{"compound": "a-InGaZnO4 functionalized with OH at 6.9 groups/nm²", "system": "reacted HF (split into F (on Ga) and H (on O)), surface concentration Γ = 0.86 nm⁻²", "method": "r2SCAN on r2SCAN+rVV10 geometries", "remark": "one small patch, and a learned potential made the glass; the surface is metastable, as it has a lower form; other products may be lower", "change in the vacuum energy level from the adsorbate-free to the adsorbate-covered surface [eV]": 0.30}